Simulation summary

We ran DD-r2SCAN on tantalum at an interstitial site ($\mathrm{Ta_{i}}$) in alpha-alumina in No. 167 (net spin 2 μB at charge +1 and 1 μB at charge 0) (remark: such values missed their lab check) and found that its Franck–Condon relaxation energy in charge state +1 after a vertical transition from charge state 0 is 1.85 eV, its Huang-Rhys parameter for charge state +1, from the relaxed geometry of charge state 0 is 49, its energy of the effective phonon mode at charge +1, 1D configuration coordinate for the +1/0 transition is 32 meV, its Franck–Condon relaxation energy in charge state 0 after a vertical transition from charge state +1 is 1.34 eV, its Huang-Rhys parameter for charge state 0, from the relaxed geometry of charge state +1 is 32 and its energy of the effective phonon mode at charge 0, 1D configuration coordinate for the +1/0 transition is 34 meV. When interstitial H in alpha-quartz GeO2 in P3121 (net spin 1 μB at charge 0 and 0 μB at charge -1) is calculated with HISS (remark: one charge is never the lowest (negative U); such values missed their lab check), the Franck–Condon relaxation energy in charge state 0 after a vertical transition from charge state -1 is 2.97 eV and the Franck–Condon relaxation energy in charge state -1 after a vertical transition from charge state 0 is 2.03 eV.